First-principles data

Formula & System & Theory & Remark & Diffusion barrier of the Mo_RuV_Ru pair along [2-1-10] [eV] & Diffusion barrier of the Mo_RuV_Ru pair along [01-10] [eV] \\
\hline
Mo diffusion along the coincidence interface between Ru (0001) and the Ti-terminated (111) face of TiN & 16:13 supercell match, relative rotation 13.9°, with the strain (0.3% and 0.3%) applied to TiN & DFT-r2SCAN & this method missed its lab check; an idealized interface & 2.52 & 2.52 \\